Computed values

r2SCAN+rVV10 gives the Mg<sub>Au</sub> defect in CaYAuSeTe<sub>2</sub> (Cmcm, no. 63) (1 of 6 replaced) an energy of substitution of -0.90 eV. PET-OMat-S (machine-learned potential) predicts that the Au<sub>Ni</sub> defect in TiNiAg (I4mm, no. 107) (1 of 9 replaced) has an energy of substitution of 0.04 eV. r²SCAN gives the C<sub>N</sub> defect in In<sub>5</sub>N<sub>2</sub>As<sub>3</sub> (Cm, no. 8) (1 of 6 replaced) an energy of substitution of 1.92 eV. rMS-RPBEl gives the Ir<sub>Cu</sub> defect in delafossite CuInO<sub>2</sub> (1 of 13 replaced) (remark: doubtful: it includes the strain energy of another functional's geometry) an energy of substitution of 3.22 eV. r²SCAN predicts that the Ti<sub>Al</sub> defect in D03 Cu<sub>3</sub>Al (1 of 8 replaced) (remark: doubtful) has an energy of substitution of 1.06 eV. HSE06 predicts that the Te<sub>As</sub> defect (site 4 of 4) in Ga<sub>3</sub>Al<sub>2</sub>PAs<sub>4</sub> (P1, no. 1) (1 of 12 replaced) (remark: doubtful: it includes the strain energy of another functional's geometry) has an energy of substitution of 1.44 eV. r2SCAN+SOC predicts that the Ru<sub>Hf</sub> defect in Hf<sub>2</sub>Ge (I4/mcm, no. 140) (1 of 16 replaced) (remark: doubtful: it includes the strain energy of another functional's geometry) has an energy of substitution of 1.36 eV. PBEsol predicts that Mo substituting for Zr (8-fold site) in Mn5Si3-type Zr5Si3 (P63/mcm) (1 in 20) has an energy of substitution of 0.48 eV.